First-principles data

monoclinic Mg₃La₂Co₂ in #12, (100) surface, 5.0 Å film by r2SCAN -> average DOS within approximately ±0.2 eV of the Fermi level 0.695 states/eV per atom, spin polarisation near the Fermi level -8.29 %, largest atomic spin magnetic moment 1.290 μ_B
delta-chromium metal, Mg substitutional (Mg_{Cr}) (12-fold site), 3.12% Mg by BEEF-vdW -> average DOS within approximately ±0.4 eV of the Fermi level 0.967 states/eV per atom
trigonal RuCd₂C₆N₆ in #162, substitutional Ga impurity at the Cd site (Ga_{Cd}), 1 in 6 by RS-DDH -> calculated widest DOS gap near the Fermi level EF 2.464 eV, calculated gap between the highest occupied and lowest unoccupied levels 1.774 eV, total spin moment ms of the cell 1 μ_B, largest atomic spin magnetic moment 0.279 μ_B
orthorhombic GaAlN₂ in #33, (010) surface, 6.3 Å film by TASK -> calculated VBM–CBM gap 3.78 eV
orthorhombic Au₅In₃ in #63, neutral missing In atom (v_{In}) (9-fold site), 32-atom cell, Au-rich by vdW-DF-cx (remark: doubtful: it includes the strain energy of another functional's geometry) -> energy of formation 1.59 eV
orthorhombic copper indium sulfide in #62, (100) surface, 6.4 Å film by r2SCAN -> surface energy γ 0.37 J/m^2
tetragonal Ru₂RhAl₃ in #123, (110) surface, 8.4 Å film by r²SCAN-L -> work function Φ 4.66 eV
tetragonal ScSiGeTaO₈ in #119 by vdW-DF2 -> E_f -2.88 eV atom⁻¹
Sc4CoPd2Zn in R-3m, neutral Sc vacancy (next to 3 Co, 4 Pd, 6 Sc and 1 Zn), 32-atom cell, from the pure elements by PBEsol -> energy of formation 1.48 eV
MgCdZn3Te5 in Imm2, (100) surface, 8.8 Å film by WC -> calculated minimum direct band gap 1.914 eV
orthorhombic V₂MoB₄ in #71, (100) surface, 6.0 Å film by r²SCAN+SOC -> average DOS within approximately ±0.2 eV of the Fermi level 0.491 states/eV per atom
tetragonal Cs₃KS₂ in #115, neutral missing K atom (v_{K}), 24-atom cell by LDA -> calculated widest DOS gap near the Fermi level EF 1.785 eV, calculated gap between the highest occupied and lowest unoccupied levels 0.000 eV
trigonal Nb₃CrAl₂C₂ in #156 by r2SCAN -> atomic volume 13.7 A^3/atom
triclinic copper(II) tantalate in #2 by PBEsol+DMFT (remark: not the ground state) -> largest long-lived d-shell local moment in the paramagnetic state 0.864 μ_B, largest instantaneous d-shell moment m_inst 0.948 μ_B
rhombohedral MoAl₅ in #167 by r²SCAN+D3(BJ) -> average DOS within approximately ±0.4 eV of the Fermi level 0.254 states/eV per atom
YAuBi2 in P4/mmm, Pb substituting for Bi, 1 in 16 by HSE06 -> average DOS within approximately ±0.4 eV of the Fermi level 0.414 states/eV per atom